4H-SiC (P63mc, no. 186), diffusion of interstitial La, path: the lowest for long-range travel within one plane, charge +3 | DFT-r2SCAN (remark: not checked against measurements) | lowest principal value of the migration dipole tensor, P_saddle − ⟨P_ground⟩ with the ground state averaged over its orientations (positive when it dilates the lattice): -18.5 eV | second-largest eigenvalue of the migration dipole tensor P_sad − ⟨P_gs⟩, ground state averaged over its orientations, positive sign for dilation: -5.3 eV | highest principal value of the activation elastic dipole tensor (saddle point minus orientation-averaged ground state, positive for expansion): 15.2 eV